Crystal, Space group, Case, Theory, Remark, Formation energy [eV]
RbPbSbCl6, "P312, no. 149", "neutral point defect O_i, 27 atoms per supercell, pure elements as reference", DFT-r2SCAN, -, 0.35
SnZnO2, "P-1, no. 2", "neutral point defect Va_Zn (site 1 of 2), 32 atoms per supercell, pure elements as reference", DFT-r2SCAN, -, 2.19
Ta4NbMo3, Pmmm, "neutral Ta-on-Nb antisite, 32-atom cell, from the pure elements", r2SCAN+SOC, -, -0.01
Zr2PtPd5, Pbam, "neutral Pt vacancy, 32-atom cell, from the pure elements", DFT-r2SCAN, -, 2.80
Al4As3Sb, P3m1, "neutral Al-on-As antisite (site 4 of 6), 64-atom cell, from the pure elements", optB88-vdW, doubtful: it includes the strain energy of another functional's geometry, 3.03
In3AlAs4, R-3m, "neutral Al-on-In antisite (site 1 of 2), 32-atom cell, from the pure elements", rSCAN, doubtful: it includes the strain energy of another functional's geometry, -0.08
ordered LaIr2Sn1.5Ge0.5, "P-4m2, no. 115", "neutral point defect Va_Sn (4-fold site), 30 atoms per supercell, pure elements as reference", DFT-PBEsol, -, 0.63
MgTi5Ni6, "C2/m, no. 12", "neutral point defect Va_Ti (site 1 of 3), 24 atoms per supercell, pure elements as reference", WC, doubtful: it includes the strain energy of another functional's geometry, 1.07